Simulation summary

Q: What does HSE06 on r2SCAN geometries give for an O atom (bonded to 1 Ga and 2 Zn; 2.71 Å from the defect) at interstitial H (charge -1; as H on metal; nearest metals Zn at 1.7 Å, In at 1.9 Å, Zn at 2.7 Å, In at 2.9 Å and Ga at 3.3 Å) in InGaZnO4 in the amorphous state (remark: such values missed their lab check; a learned potential made the glass; usually not the lowest form at this charge; includes a lasting rearrangement of the glass; the sign means little, as η is near 1)?
A: The ¹⁷O quadrupole coupling constant (C_Q) is -4.01 MHz.

Task: estimate the PBEsol ΔSCF on r2SCAN+rVV10 geometries result for a C atom (in C6H19AlN3; bonded to 3 H and N; C-N 1.44 Å; one of 4 alike) of reacted Al(NMe2)3 (turned into C6H19AlN3 (with H from the slab, on O)) on α-cristobalite SiO2 (101) with silanol number αOH = 4.9 nm⁻² (single silanols) (surface coverage 0.61 nm⁻²) (remark: not checked against measurements; other products may be lower).
Answer: C 1s core-electron binding energy shift (ΔCEBE) from C bonded to 3 H and N in an isolated Al(NMe2)3 molecule 0.11 eV